First-principles data

compound & system & theory & remark & result \\
\hline
4H-SiC(000-1), with one H on each top C atom, after adsorbing 6.1 HCl per nm² & 0.98 nm² cell & r²SCAN+rVV10 & a rebuilt layer, which a real surface needn't reach; from a provisional projection; on the hexagonally stacked one of this polytype's two terraces & mean ICOHP of the intact back bonds to Si before the modification (surface C bonded to 1 H of the added atoms) -7.23 eV; mean ICOHP of the intact back bonds to Si after the modification (surface C bonded to 1 H of the added atoms) -7.43 eV \\
initially bare Si(100), with buckled dimers (p(2×2)), after adsorbing 10.2 S per nm² & 1.18 nm² cell & r²SCAN+rVV10 & a rebuilt layer, which a real surface needn't reach; from a provisional projection & mean ICOHP of the intact back bonds to Si before the modification (surface Si bonded to 1 S of the added atoms) -5.28 eV; mean ICOHP of the intact back bonds to Si after the modification (surface Si bonded to 1 S of the added atoms) -5.35 eV \\